Task: estimate the HSE06 result for a Bi_Sb center in trigonal Cd2RbCsSb2 [P-3m1, no. 164] (1-in-8 replacement).
Answer: calculated widest band gap in the vicinity of the Fermi level 0.529 eV and calculated energy of the lowest unoccupied state relative to the highest occupied state 0.529 eV

Q: What does HSE06 give for Ga substituting for Cd (site 4 of 7) in Cd7ZnS7Te [R3m] (1 in 21)?
A: The calculated widest band gap in the vicinity of the Fermi level is 0.462 eV and the calculated energy of the lowest unoccupied state relative to the highest occupied state is 0.000 eV.